First-principles data

AgCoO2 (silver cobalt oxide) in R-3m, (11-20) facet, 8.5 Å film by DFT (PBEsol) => average distance from each atom to its closest neighbor 1.909 Å, distance between the top and bottom atomic planes of the slab 7.028 Å, minimum nearest-neighbour distance 1.822 Å
Co2Pd(100) in Immm, 5.2 Å film by DFT (PBEsol) => average distance from each atom to its closest neighbor 2.382 Å, distance between the top and bottom atomic planes of the slab 3.989 Å, minimum nearest-neighbour distance 2.326 Å